First-principles data

## trigonal LiAgVF₆ (P312), with the lattice vectors of NaLiVF₆
OFR2 results
mean density of states in a window of roughly ±0.2 eV centred on EF: 0.669 states/eV per atom
spin polarization ratio near the Fermi energy: 100 %
largest atomic spin magnetic moment: 1.100 μ_B

## rhombohedral HgIn₄Sb₄Se (R3m), uniaxially strained by +1.6% along [11-20]
r²SCAN results
mean lateral strain ε_lat: -0.461 %

## rhombohedral Si₂C₃ (R3m), 4 GPa
r²SCAN+rVV10 results
remark: doubtful: the cell's symmetry or starting geometry may have kept it from a lower structure
V/N: 9.5 A^3/atom

## trigonal Hf₃S₅Te (P31m)
rev-vdW-DF2 results
remark: without LO-TO splitting
maximum zone-center phonon frequency (no LO-TO splitting): 312 cm-1

## tetragonal Mn₅RuFe₄ (P4/mmm)
SevenNet-l3i5 (machine-learned potential) results
remark: doubtful: it relaxed to a cell whose proportions differ from the given one's by over 8%
V/N: 11.2 A^3/atom

## monoclinic C₁₄H₂₀AgF₁₂N₂O₂ (P2/c)
HSE06+D3(BJ) results
remark: doubtful: the cells may be in different spin or electronic states, so their differences needn't come from the stated change
calculated VBM–CBM gap: 0.00 eV

## monoclinic VAu₄ (C2/m), +3% (100) biaxial strain
r²SCAN results
remark: doubtful: the cells may be in different spin or electronic states, so their differences needn't come from the stated change
unit-cell edge length a: 9.105 Å
unit cell dimension c: 6.267 Å
average nearest-neighbor distance: 2.833 Å
shortest center-to-vertex distance in the V coordination polyhedron: 2.846 Å
d_max from V to its first coordination shell: 2.946 Å
out-of-plane strain ε⊥ for the (100) orientation: -3.906 %

## triclinic C₄H₄AlI₃N₂ (P-1)
optPBE-vdW results
remark: doubtful
electron band mass: 4.71 m_0

## cubic PuIn₂ (Fd-3m)
LDA results
lowest zone-center optical phonon frequency (negative if imaginary): 39.90 cm-1

## tetragonal K₂SnBr₆ (I4/m)
LDA results
formation energy from the elements: -1.49 eV per atom
observed: K2SnBr6 (phase not stated): formation enthalpy -1218 kJ/mol, or -1.4026 eV/atom (298 K)

## cubic Y₂MnS₄ (Fd-3m), uniaxially strained by +3% along [001]
GGA-PBEsol results
V/N: 23.5 A^3/atom

## AgAu (Pmma)
r²SCAN-L results
formation energy from the elements: -0.07 eV per atom
observed: Ag0.5Au0.5 (alloy, Fm-3m): formation enthalpy -0.95 kcal/mol (solid solution)

## orthorhombic V₄CdO₁₀ (Amm2), uniaxially strained by +1.5% along [001]
GGA-PBEsol results
mean density of states in a window of roughly ±0.4 eV centred on EF: 0.243 states/eV per atom
spin polarization ratio near the Fermi energy: 83.33 %
largest atomic spin magnetic moment: 0.546 μ_B
strain energy: 0.487 meV/atom
longitudinal stress in uniaxial tension (+) or compression (−): 0.747 GPa

## monoclinic GaNbO₄ (C2/m)
mBEEF results
calculated minimum direct band gap: 4.265 eV

## tetragonal TaMnPt₂ (I4/mmm)
r²SCAN results
net magnetic moment μ: 0.82 μB/atom

## tetragonal Fe₇Sn (I4/mmm), uniaxially strained by -2% along [001]
GGA-PBEsol results
mean density of states in a window of roughly ±0.2 eV centred on EF: 0.908 states/eV per atom
spin polarization ratio near the Fermi energy: -13.72 %
largest atomic spin magnetic moment: 2.442 μ_B
magneto-crystalline anisotropy energy per atom (positive values indicate an easy axis): 0.043 meV/atom
magnetocrystalline anisotropy energy density (positive for an easy axis): 0.575 MJ/m³
atomic orbital magnetic moment (most magnetic element): 0.056 μ_B